Calculated properties

Na4BiNp3S8 in R-3m by r²SCAN shifted to the HSE06 gap → calculated onset above band gap 0.02 eV, onset of direct absorption at 10 per μm 1.88 eV, direct absorption at 589 nm 15 per μm, efficiency of an ideal solar cell 0.5 μm thick by direct absorption 28.9 %
AuFe2RbBr8 in #2 by r²SCAN+U+rVV10 shifted to the HSE06 gap → calculated onset above band gap 0.01 eV, onset of direct absorption at 10 per μm 2.57 eV, direct absorption at 589 nm 0.00 per μm, efficiency of an ideal solar cell 0.5 μm thick by direct absorption 15.1 %
MoPaFeO6 in #163 by r²SCAN+U shifted to the HSE06 gap → calculated onset above band gap 0.38 eV, onset of direct absorption at 10 per μm 1.70 eV, direct absorption at 589 nm 16 per μm, efficiency of an ideal solar cell 0.5 μm thick by direct absorption 21.6 %
ordered Cs0.5Rb0.5SrBi in #99 by r²SCAN+rVV10 shifted to the HSE06 gap → calculated onset above band gap 0.43 eV, onset of direct absorption at 10 per μm 2.18 eV, direct absorption at 589 nm 7.5 per μm, efficiency of an ideal solar cell 0.5 μm thick by direct absorption 20.1 %
HfMgN2 in #141 by r²SCAN shifted to the HSE06 gap → calculated onset above band gap 1.19 eV, onset of direct absorption at 10 per μm 3.61 eV, direct absorption at 589 nm 0.011 per μm, efficiency of an ideal solar cell 0.5 μm thick by direct absorption 3.2 %
Cd2P3I in #15 by r²SCAN shifted to the HSE06 gap → calculated onset above band gap 0.57 eV, onset of direct absorption at 10 per μm 2.60 eV, direct absorption at 589 nm 0.00 per μm, efficiency of an ideal solar cell 0.5 μm thick by direct absorption 11.2 %
Ti2O3 in C2/m by r²SCAN+U shifted to the HSE06 gap → calculated onset above band gap 0.30 eV, onset of direct absorption at 10 per μm 2.81 eV, direct absorption at 589 nm 0.84 per μm, efficiency of an ideal solar cell 0.5 μm thick by direct absorption 18.0 %
RbLi2PaBr8 in C2/m by r²SCAN+rVV10 shifted to the HSE06 gap → calculated onset above band gap 0.26 eV, onset of direct absorption at 10 per μm 3.95 eV, direct absorption at 589 nm 0.00 per μm, efficiency of an ideal solar cell 0.5 μm thick by direct absorption 7.3 %
Ca2Nb3O8 in C2/m by r²SCAN shifted to the HSE06 gap → calculated onset above band gap 0.28 eV, onset of direct absorption at 10 per μm 1.56 eV, direct absorption at 589 nm 21 per μm, efficiency of an ideal solar cell 0.5 μm thick by direct absorption 24.4 %
Zn2CdK2O4 in #12 by r²SCAN shifted to the HSE06 gap → calculated onset above band gap 0.64 eV, onset of direct absorption at 10 per μm 3.83 eV, direct absorption at 589 nm 0.00 per μm, efficiency of an ideal solar cell 0.5 μm thick by direct absorption 3.0 %
Rh3CsS5 in #12 by r²SCAN shifted to the HSE06 gap → calculated onset above band gap 0.49 eV, onset of direct absorption at 10 per μm 1.81 eV, direct absorption at 589 nm 27 per μm, efficiency of an ideal solar cell 0.5 μm thick by direct absorption 19.0 %
ZrSe2Br2 in #12 by r²SCAN+rVV10 shifted to the HSE06 gap → calculated onset above band gap 0.44 eV, onset of direct absorption at 10 per μm 2.83 eV, direct absorption at 589 nm 0.47 per μm, efficiency of an ideal solar cell 0.5 μm thick by direct absorption 15.5 %
ZrTb2K2Se6 in #12 by r²SCAN+rVV10 shifted to the HSE06 gap (remark: 4f levels left out) → calculated onset above band gap 0.66 eV, onset of direct absorption at 10 per μm 2.92 eV, direct absorption at 589 nm 0.00 per μm, efficiency of an ideal solar cell 0.5 μm thick by direct absorption 5.4 %
Ag3Na2RbSb2 in #166 by r²SCAN+rVV10 shifted to the HSE06 gap → calculated onset above band gap 0.02 eV, onset of direct absorption at 10 per μm 1.75 eV, direct absorption at 589 nm 27 per μm, efficiency of an ideal solar cell 0.5 μm thick by direct absorption 30.3 %
CrPSe3S in #12 by r²SCAN+rVV10 shifted to the HSE06 gap → calculated onset above band gap 0.44 eV, onset of direct absorption at 10 per μm 2.30 eV, direct absorption at 589 nm 5.6 per μm, efficiency of an ideal solar cell 0.5 μm thick by direct absorption 20.4 %
TcNbS4 in #6 by r²SCAN+rVV10 shifted to the HSE06 gap → calculated onset above band gap 0.97 eV, onset of direct absorption at 10 per μm 2.02 eV, efficiency of an ideal solar cell 0.5 μm thick by direct absorption 10.0 %